DFT results

Within PET-OMat-S (machine-learned potential), ordered Rb0.5Na0.5ZnSb (P-3m1) is found to have a shear modulus (Hill average) of 17.82 GPa, a Young's modulus (Hill average) of 42.84 GPa, an elastic constant C11 of 80.79 GPa, an elastic constant C12 of 20.23 GPa, an elastic constant C13 of 5.52 GPa and an elastic constant C33 of 26.97 GPa. NiIn2 (P4/mmm) was studied in PET-OMat-S (machine-learned potential), where its shear modulus (Hill average) equals 30.38 GPa, its Young's modulus (Hill average) equals 80.16 GPa, its elastic constant C11 equals 125.4 GPa, its elastic constant C12 equals 34.80 GPa, its elastic constant C13 equals 53.05 GPa and its elastic constant C33 equals 136.8 GPa.